First-principles data

According to r2SCAN ΔSCF on r2SCAN+rVV10 geometries, an Al atom (in C3H7AlO; bonded to O, and to 3 O of the surface) of the adsorbed product of the step O-H* + O-AlMe(OiPr)* → (O)2Al(OiPr)* + CH4 (earlier: AlMe2(OiPr) monomer binds at O-H and loses Me as CH4) on (0001) face of hexagonal-phase La2O3 after hydroxylation, with OH at an areal density of 10.0 nm⁻² (adsorption density 0.83 nm⁻²) (remark: not checked against measurements; one of several forms of this termination; the surface is metastable, as it has a lower form; the product may have lower forms) has an initial-state part of the Al 2p3/2 shift (relative to Al bonded to O and 2 C in gaseous AlMe2(OiPr)) of -1.68 eV.